{"formula": "CrIrTe", "sg": "Cmcm", "case": "+2.4% shear strain between [010] and [001]", "xc": "r2SCAN+D3(BJ)", "remark": "without LO-TO splitting", "top zone-centre optical mode [cm-1]": 350}
{"formula": "MgZn₃S₂Se₂", "sg": "Cmm2", "xc": "PBEsol", "remark": "without LO-TO splitting", "top zone-centre optical mode [cm-1]": 351}
{"formula": "ScIrCoIn", "sg": "F4̄3m", "xc": "PBEsol", "remark": "without LO-TO splitting", "top zone-centre optical mode [cm-1]": 254}
{"formula": "LiAg3ZrSe4", "sg": "P-43m", "xc": "LDA+U", "remark": "without LO-TO splitting", "top zone-centre optical mode [cm-1]": 268}
{"formula": "cesium ozonide", "sg": "P2₁", "case": "on the lattice of RbO3", "xc": "MACE-MPA-0 (machine-learned potential)", "remark": "doubtful: it relaxed to a cell whose proportions differ from the given one's by over 8%; without LO-TO splitting", "top zone-centre optical mode [cm-1]": 955}
{"formula": "ordered GaP₀.₇₅Sb₀.₂₅", "sg": "R3m", "xc": "PBEsol", "remark": "without LO-TO splitting", "top zone-centre optical mode [cm-1]": 365}
{"formula": "In₂Al₃GaAs₄P₂", "sg": "Cm", "case": "at 2 GPa", "xc": "PBEsol", "remark": "without LO-TO splitting", "top zone-centre optical mode [cm-1]": 398}
{"formula": "In₂AlN₂Sb", "sg": "P3m1", "xc": "PBEsol", "remark": "without LO-TO splitting", "top zone-centre optical mode [cm-1]": 571}